DFT results

Within RPBE, Al at the Σ5 (210)[001] symmetric tilt grain boundary in bcc W (one solute atom per 0.90 nm²) (remark: the same calculation in r2SCAN missed its lab check) is found to have an E_seg at the most favorable segregation site, relative to a substitutional site in bulk W (negative if bound) of -0.82 eV.
Mo at the coincidence boundary between W (001) and TiN (001) (substituting at the most open W lattice site, areal density one solute per 0.80 nm², 8:9 cell matching, rotation angle 45°, TiN in-plane strains of -0.2% and -0.2%) was studied in r2SCAN meta-GGA (remark: not checked against measurements; an idealized interface, with no sites tried inside the TiN), where its segregation energy relative to a substitutional site in bulk W (negative = favorable segregation) equals -0.08 eV.